| Compound | Space group | System | Method | Result |
|---|---|---|---|---|
| kesterite Cu$_{2}$BeSnSe$_{4}$ | - | temperature: 600, carriers: electrons, doping: 19 | AMSET, without screening, in r2SCAN with spin-orbit coupling | AMSET-calculated electron mobility μ$_{e}$ at 600 K 249 cm2/V·s; AMSET thermopower at n = 10¹⁹ cm⁻³ and T = 600 K -243 μV/K |
| Sr2NiWO6 | I4/m | temperature: 300 | Boltzmann equation in PET-OMat, on a structure that the potential relaxed and DFT didn't | average phonon linewidth-to-frequency ratio at 300 K from the Boltzmann transport equation with a machine-learned interatomic potential 5.10 %; fractional contribution of the wave-like channel to κ$_{ph}$ at T = 300 K from the BTE using a machine-learning potential (MLP) 20.00 %; relative contribution of four-phonon processes to the scattering of heat-carrying modes at 300 K, from the Boltzmann transport equation with a machine-learned potential 17.0 %; phonon mean free path at 50% cumulative lattice thermal conductivity at 300 K (BTE, machine-learning potential) 2.7 nm |